compound  symmetry  theory  G-modulus [GPa]  Young's modulus [GPa]  expt.
BaF2  P4/nmm  DFT-r2SCAN  23  62  BaF2 (Fm-3m): shear modulus = 25 GPa, Young's modulus = 65.6 GPa (295 K, Hill average of single-crystal elastic constants)
Co4Zr7As8  F-43m  DFT-r2SCAN  66  167  -
Ni9Sb8  P-6m2  DFT-r2SCAN  58  150  -
Ba2Sr3O9  C2  DFT-r2SCAN  37  96  -
Rb5Ba3WSb3O16  P1  DFT-r2SCAN  19  50  -
BiNb2Ta  P4/nmm  DFT-r2SCAN  23  62  -
GaAuSc2  Fm-3m  DFT-r2SCAN  41  108  -
Ca2NiAu  Pmma  DFT-r2SCAN  20  53  -